ScNi4P2 (space group P42/mnm)
functional: r²SCAN
plasma frequency: 2.82 eV
rms Fermi velocity: 2.33 ×10⁵ m/s
resistivity times mean free path: 16.1 ×10⁻¹⁶ Ω m²
lowest plasma frequency: 2.55 eV
highest plasma frequency: 3.29 eV
resistivity times mean free path along best axis: 12.1 ×10⁻¹⁶ Ω m²

UO2F2 (space group #166)
functional: r²SCAN+rVV10
mean Bader basin volume (U): 14.4 Å³
mean Bader basin volume (O): 17.2 Å³
mean Bader basin volume (F): 12.9 Å³

La3RuAl3Ge2 (space group #189)
functional: r²SCAN
permittivity at 633 nm (ε1): 14
permittivity at 633 nm (ε2): 20

NaTlReBr6 (space group #163)
functional: HSE06
calculated least direct gap: 2.45 eV